ScZr6In (P-6m2) by DFT-r2SCAN => magnitude of the In quadrupole coupling constant 30.3 MHz, max. NQR freq. (In) 5.05 MHz
GaAgMg6Ba2 (R-3m, no. 166) by DFT-r2SCAN => magnitude of the Ga quadrupole coupling constant 1.39 MHz, max. NQR freq. (Ga) 0.693 MHz